PET-MAD-S 1.6 (machine-learned potential) predicts that a neutral Rh vacancy in CsCl-type MgRh in Pm-3m (32-atom cell, Mg-rich) has a formation energy of 0.26 eV.
r²SCAN predicts that V<sub>Se</sub><sup>×</sup> in HgCdSSe in #25 (32-atom simulation cell, with respect to the elemental phases) (remark: doubtful: it includes the strain energy of another functional's geometry) has a formation energy of 1.97 eV.
MACE-MPA-0 (machine-learned potential) predicts that V<sub>Te</sub><sup>×</sup> in Ge<sub>2</sub>STe in #8 (-2% biaxial strain in the (100) plane (hexagonal {0001}), 36-atom supercell, referenced to the pure elements) (remark: doubtful: it relaxed to a cell whose proportions differ from the given one's by over 8%) has a formation energy of 1.33 eV.
PET-OMat-S (machine-learned potential) gives V<sub>Co</sub><sup>×</sup> in NiCoCr<sub>2</sub>Sb<sub>2</sub> in #160 (24-atom simulation cell, with respect to the elemental phases) a formation energy of 0.85 eV.
PET-OMAD-S+D3(BJ) (machine-learned potential) gives Se<sub>i</sub><sup>×</sup> in Ga<sub>2</sub>TeSe in #187 (32-atom simulation cell, with respect to the elemental phases) a formation energy of 0.79 eV.
PBE+D3(BJ) gives V<sub>Se</sub><sup>×</sup> (site 1 of 3) in In<sub>4</sub>Se<sub>3</sub>S in #156 (32-atom simulation cell, with respect to the elemental phases) a formation energy of 2.24 eV.
GGA-PBEsol gives V<sub>O</sub><sup>×</sup> (next to 1 Hf and 1 Zr) in ZrHf<sub>3</sub>O<sub>8</sub> in #121 (24-atom simulation cell, with respect to the elemental phases) a formation energy of 6.19 eV.
GGA-PBEsol gives a neutral N vacancy (site 3 of 3) in Y2Sc3N5 in C2/m (30-atom cell, from the pure elements) a formation energy of 3.22 eV.